- amorphous InGaZnO4 (cooled at 3 K/ps), O atom (bonded to 2 Ga and 1 Zn; 3.92 Å from the defect) at an O vacancy holding one H (charge +1; as H on metal; the missing O was bonded to 2 In and 1 Zn; nearest metals Zn at 2.1 Å, In at 2.1 Å, In at 2.1 Å, Ga at 3.0 Å and Zn at 3.5 Å): LAK on r²SCAN geometries (remark: such values missed their lab check; a learned potential made the glass; the sign means little, as η is near 1) ¹⁷O C_Q -4.50 MHz
- Ge2H6-adsorbed α-cristobalite SiO2 (101) surface, 4.9 single silanol groups/nm², undissociated, 0.61 molecules/nm²: r²SCAN+rVV10 net Bader charge of the adsorbate 0.02 e, vacuum level shift ΔE_vac due to adsorption -0.01 eV